tetragonal SrCu$_{2}$GeO$_{4}$ (I$\bar{4}$2m) by SevenNet-l3i5 (machine-learned potential) → average volume per atom 13 A^3/atom
tetragonal Rh$_{4}$NiPtAl$_{6}$ (P4/mmm) by PBEsol → average volume per atom 13 A^3/atom